orthorhombic Ba₄Fe₃O₁₀ [Cmce] | r2SCAN+U shifted to the HSE06 gap | calculated absorption onset relative to the band gap: 0.01 eV | photon energy at which the direct absorption coefficient reaches 10 μm⁻¹: 1.08 eV | α_direct at λ = 589 nm: 16 per μm | photovoltaic efficiency limit of a 0.5 μm film from direct optical transitions: 30.9 %
triclinic CsTaSiS₅ [P1̄] | r2SCAN+rVV10 shifted to the HSE06 gap | calculated absorption onset relative to the band gap: 0.07 eV | α_direct at λ = 589 nm: 14 per μm
triclinic C₁₄H₁₄CdCl₂N₂O [P1̄] | r2SCAN+rVV10 shifted to the HSE06 gap | calculated absorption onset relative to the band gap: 0.14 eV
trigonal Ti₃PoCl₇ [P3m1] | r2SCAN+U+rVV10 shifted to the HSE06 gap | calculated absorption onset relative to the band gap: 0.11 eV | photon energy at which the direct absorption coefficient reaches 10 μm⁻¹: 2.36 eV | α_direct at λ = 589 nm: 0.00 per μm | photovoltaic efficiency limit of a 0.5 μm film from direct optical transitions: 16.4 %
monoclinic PbYbF₆ [C2/m] | r2SCAN shifted to the HSE06 gap | calculated absorption onset relative to the band gap: 0.04 eV | photon energy at which the direct absorption coefficient reaches 10 μm⁻¹: 2.44 eV | α_direct at λ = 589 nm: 0.00 per μm | photovoltaic efficiency limit of a 0.5 μm film from direct optical transitions: 12.1 %